Within optB86b-vdW, the (010) surface of Cd3S2Se (space group Imm2) (18.8 Å film) (remark: doubtful: it includes the strain energy of another functional's geometry) is found to have a surface energy of 0.53 J/m².